Mo-doped polar orthorhombic (Pca2_1) ZrO₂ with Mo on 12.5% of the cation sites and compensating vacancies on 6.25% of the cation sites (stress-free, one quasi-random Zr26Mo4O64 cell, single domain, axis 1 the long one and 3 along the polarization as counted from fluorite) was studied in DFT-PBEsol (remark: not checked against measurements), where its stiffness coefficient C11 equals 207 GPa, its stiffness coefficient C22 equals 288 GPa, its stiffness coefficient C33 equals 297 GPa, its stiffness coefficient C23 equals 98 GPa, its stiffness coefficient C13 equals 62 GPa and its stiffness coefficient C12 equals 87 GPa.
Within scalar-relativistic r2SCAN, an isolated pair of neutral P and Au atoms (lowest electronic state found) is found to have a relative energy E_rel of the second-lowest vs. the lowest electronic configuration found at 1 Å of 0.29 eV.
a 5-atom Sn cluster on bare α-Al2O3(0001) (lowest flat-lying form) was studied in r2SCAN+rVV10 (remark: the flat form isn't level), where its shortest Sn-Sn distance in the cluster equals 2.78 Å, its min. distance to a surface oxygen atom equals 2.18 Å, its sum of the Bader charges of the cluster atoms equals 0.52 e, its net spin magnetization of the cluster by Hirshfeld partitioning equals 0.0 μ_B and its adhesion energy relative to the free cluster frozen in its supported geometry (positive = bound) equals 4.56 eV.
The reaction O(surface) + H2S(g) → S(surface) + H2O(g) on originally bare a-HfO₂ slab with 7.5 S atoms/nm² substituted on O sites (1.20 nm² cell) was studied in HSE06//r2SCAN+rVV10 (remark: not checked against measurements; a rebuilt layer, which a real surface needn't reach; one patch of a glass that a learned potential made; the slab may be too thin), where its cumulative average reaction energy up to this coverage, starting from zero equals 0.33 eV and its coverage-averaged reaction energy, 5.0 nm⁻² → this coverage equals 0.82 eV.
the reactant complex of the gas-phase ligand exchange Ru(Me-amd)2(CO)2 + AlH3 → RuH(Me-amd)(CO)2 + AlH2(Me-amd) (singlet; Me-amd: N,N'-dimethylacetamidinate) was studied in ωB97X-D3(BJ), where its r_Ru–N (bond cleaved in the reaction) equals 2.10 Å, its Mayer bond order of the Ru–N bond broken in the reaction equals 0.83, its r_Al–H (bond cleaved in the reaction) equals 1.60 Å, its Mayer bond order of the Al–H bond broken in the reaction equals 0.93, its d(Ru–H) for the bond formed by the reaction equals 3.85 Å and its Ru-H MBO (bond formed on reaction) equals 0.00.
Within transition-state theory with Eckart tunneling on PW6B95-D3(BJ)//ωB97X-D3(BJ), the gas-phase abstraction Ru(EtCp)2 + OH → Ru(cyclo[C(CH2CH2)CHCHCHCH])(EtCp) + H2O (remark: not checked against measurements) is found to have a log₁₀ of the rate coefficient in cm³ molecule⁻¹ s⁻¹ at 100 °C in the high-pressure limit of -11.4, a log₁₀ of the rate coefficient in cm³ molecule⁻¹ s⁻¹ at 200 °C in the high-pressure limit of -11.8, a log₁₀ of the rate coefficient in cm³ molecule⁻¹ s⁻¹ at 300 °C in the high-pressure limit of -12.0 and a log₁₀ of the rate coefficient in cm³ molecule⁻¹ s⁻¹ at 400 °C in the high-pressure limit of -12.1.
two MnP-type PtSi(010) electrodes joined by 7.5 O atoms per nm² (listed from the bottom up, close-packed rows parallel) was studied in LAK + Landauer transport (remark: the same calculation in r2SCAN missed its lab check on sharp joins of pure metals; an idealized interface; a lower structure may exist), where its RA product equals 4.33 fΩ m², its mean reflection coefficient for electrons equals 64.8 % and its Landauer conductance per unit area equals 0.1497 ×10¹⁵ S/m².
OH⁻-induced splitting of VO(OH)₂-OVO(OH)₂ (V₂O₅ model cluster) at its V–O bond under aqueous conditions (3 further explicit waters, etchant at 1 mol/L, hydrolysis) was studied in ωB97M-V/SMD//B3LYP-D4 (remark: this method missed its lab check; the metal has fewer neighbors than in many solids, so may react far more easily than its film; the metal may hold too few waters; ωB97M-V's barriers on metals are below measured ones; forms with a further bridge, which can be much lower, were left out), where its Δ‡G at 25 °C (greatest increase from the reactants or any preceding local minimum) equals 40.1 kJ mol⁻¹ and its common logarithm of the transition-state theory (TST) rate per bond per second in 1 molar etchant at 25 °C equals 5.8.